DFT-r2SCAN gives a Zn atom (with a share of the trapped electrons; neighbours O at 1.94, 2.00 and 2.20 Å; nearest metal In at 2.67 Å; 1.86 Å from the defect) at an O vacancy (charge 0; the missing O was bonded to 2 In, 1 Ga and 1 Zn; nearest metals In at 1.8 Å, Zn at 1.9 Å, Ga at 2.2 Å, In at 2.7 Å and Zn at 3.2 Å) in amorphous InGaZnO4 (remark: such values missed their lab check; a learned potential made the glass) a ⁶⁷Zn NQCC (C_Q) of 18.7 MHz and a η (EFG) of 0.86.
B2GP-PLYP-D3(BJ)//ωB97X-D3(BJ) predicts that the gas-phase dissociative electron attachment e⁻ + WF6(NHMe2) → WF5(NHMe2) + F⁻ (remark: not checked against measurements) has a thermochemical onset at 0 K of 0.53 eV.
RPBE//rev-vdW-DF2 predicts that the reaction Mo(Cp)* → Mo* + (Cp)* on Si-terminated tetragonal MoSi2(112) (remark: this method puts whole depositions too far uphill; the surface itself rearranges) has a surface reaction energy ΔE, each adsorbate in its own cell of 2.31 eV.
harmonic transition-state theory on rev-vdW-DF2 predicts that the reaction SiF(CH3)2* → Si(CH3)2* + F* on Ru(0001) (remark: this method missed its lab check on barriers) has a log10(kf/s⁻¹) at 200 °C of 3.9, a log10(kf/s⁻¹) at 300 °C of 5.5, a log10(kf/s⁻¹) at 400 °C of 6.6 and a common logarithm of the rate constant of the back reaction in s⁻¹ per site, at 300 °C and unit coverages of 10.1.
DFT-r2SCAN predicts that the F-43m GaAs host with tin incorporated at 3.12% of the gallium lattice positions (6.9×10²⁰ cm⁻³) (neutral dopants arranged periodically, fixed undoped r2SCAN cell, without spin-orbit interaction) (remark: not checked against measurements) has a band velocity at the Fermi surface normalized to the undoped band's (corrected for the dopant array's band folding) of 0.97, a Fermi-surface spectral weight of the unfolded band of 83 %, a Sn character of the band at the Fermi surface of 8.8 % and a contribution of the replaced host atom to the band at the Fermi surface before doping of 1.9 %.
CCSD(T)//ωB97X-D3(BJ) predicts that Cl⁻ production by DEA to gas-phase ScCl2Br with ScClBr as the neutral fragment (remark: not checked against measurements) has a thermochemical onset at 0 K of 1.88 eV.
r2SCAN-D4//ωB97X-D3(BJ) gives the gas-phase reaction RuCp2 + C6H5OH → Ru(OC6H5)Cp + CpH (second reactant: a molecular model of a phenolic hydroxyl; surface modeled: an oxidised carbon mask, or a resist) (remark: not checked against measurements; the saddle lies below the separated products) a ΔH‡(298 K) relative to separated reactants on the singlet surface of 152.3 kJ/mol.
optB88-vdW//rev-vdW-DF2 gives the reaction SiHCl* → SiH* + Cl* on Ni(111) (remark: not checked against measurements) a surface reaction energy ΔE, each adsorbate in its own cell of -0.45 eV.
transition-state theory on rev-vdW-DF2//r2SCAN+rVV10 predicts that the reaction O-H* + Ru(EtCp)2 → O-Ru(EtCp)* + EtCpH (Ru(EtCp)2 = bis(ethylcyclopentadienyl)ruthenium) at a full inhibitor layer of acetic acid (bound by AcOH + OH* → C2H3O2* + H2O; 3.4 per nm²), less one molecule per cell, on a-WO3 surface (4.1 OH nm⁻²) representing the native oxide of tungsten (at a gas pressure of 10 Pa, in a 1.46 nm² simulation cell) (remark: not checked against measurements; one patch of a glass that a learned potential made; the separated products may be too high; with estimated vibrations) has an Arrhenius-form activation energy for release of the gaseous product from the surface at 250 °C of 0.72 eV and a log10 of the first-order rate constant for desorption of the gaseous product in s⁻¹ at 250 °C of 12.6.
DFT-r2SCAN predicts that an In atom (bonded to 5 O; 2.63 Å from the defect) at interstitial H (charge -1; as H on metal; nearest metals Zn at 1.6 Å, Zn at 1.7 Å, In at 2.6 Å, Ga at 2.9 Å and Zn at 3.2 Å) in In-Ga-Zn oxide (amorphous, 2:1:1 metal atomic ratio) (remark: not checked against measurements; a learned potential made the glass; usually not the lowest form at this charge; includes a lasting rearrangement of the glass; without the cell's charged background, about 0.2 eV higher per unit of positive charge; with the core hole its sign may differ) has an initial-state In 1s core-level binding energy shift relative to the In average in the defect-free film of 0.45 eV and an In 1s binding energy shift without final-state effects, relative to the same atom in the absence of the defect of 0.21 eV.
ωB97M-V/C-PCM//B3LYP-D4 gives the aqueous reaction Si(NHSiH3)2F-NHSiH3 + F⁻ + NH4⁺ (Si–N cleavage, silicon nitride cluster model) (3 extra explicit H2O, [preassociated etchant] = 1 M, associative mechanism) (remark: this method missed its lab check; the change with temperature is unreliable; ωB97M-V's Si-N barriers are far below those from measured etch rates) a decadic logarithm of the Eyring–Polanyi rate per bond in s⁻¹ at 80 °C with the pre-formed etchant complex at 1 mol dm⁻³ of 4.0.
r2SCAN ΔSCF on r2SCAN+rVV10 geometries predicts that a Zn atom (in C2H5Zn; bonded to C, and to 3 Si and 2 Co of the surface) of reacted ZnEt2 (split into C2H5Zn (on Co and Si) and C2H5 (on Si)) on Si-terminated bare CoSi2(111) surface (outermost trilayer Si-Co-Si) (surface coverage 0.91 nm⁻²) (remark: not checked against measurements; other products may be lower) has a core-level Zn 2p3/2 binding-energy shift (relative to Zn bonded to 2 C in gaseous ZnEt2, after adding the adsorbate-free surface's work function) of -2.31 eV, an initial-state part of the Zn 2p3/2 shift (relative to Zn bonded to 2 C in gaseous ZnEt2, after adding the adsorbate-free surface's work function) of 1.02 eV and a final-state (screening) part of the Zn 2p3/2 shift (relative to Zn bonded to 2 C in gaseous ZnEt2, after adding the adsorbate-free surface's work function) of -3.33 eV.